Simulation summary

orthorhombic LuAlSi (Cmcm)
functional: RPBE + Boltzmann transport
remark: the same calculation in r2SCAN missed its lab check
electron-phonon resistivity at 673 K along [100]: 28.5 μΩ-cm
phonon-limited electrical resistivity along b at 673 K: 69.0 μΩ-cm
c-axis phonon-limited resistivity at 673 K: 37.6 μΩ-cm
direction-averaged phonon-limited resistivity at 673 K: 39.4 μΩ-cm